DFT results

formula & theory & length of the Ti–N bond in the adsorbed state [angstrom] \\
\hline
Ti(CH3)(NH)Cl3 adsorbed on the N/Ti termination of TiN(100) & rev-vdW-DF2 & 1.85 \\